DFT results

- (2×1)-reconstructed Si(001) slab with the remaining surface sites capped by Cl atoms, reaction GeH3Cl(g) → GeH3* + Cl* (dissociative adsorption) at the two atoms of one dimer (bare Si and bare Si), in-plane supercell area of 2.36 nm²: HSE06-D3(BJ)//r2SCAN+rVV10 (remark: its k-points omit Γ, so the gap may be too wide) calculated band gap of the thin slab before the reaction step (surface states included) 1.56 eV, E_HOMO (slab, vs. vacuum, before reaction) -6.32 eV, lowest unoccupied eigenvalue of the slab prior to the step (E_vac = 0) -4.76 eV, calculated energy gap of the thin slab including surface states at the reaction's saddle point 1.88 eV, calculated HOMO–LUMO gap of the thin slab with adsorbed reaction products (including surface states) 2.29 eV